compound & space group & case & theory & remark & result \\
\hline
monoclinic ZnHgCd$_3$Se$_5$ & Cm, No. 8 & $\mathrm{V_{Zn}}^{×}$, 40-atom supercell, elemental reference states & PET-OMAD-S+D3(BJ) (machine-learned potential) & - & defect formation energy 2.8 eV \\
monoclinic NiPdSi$_2$ & P2$_1$/m, No. 11 & - & MACE-MPA-0 (machine-learned potential) & without LO-TO splitting & highest-frequency Γ mode without LO–TO splitting 352 cm⁻¹ \\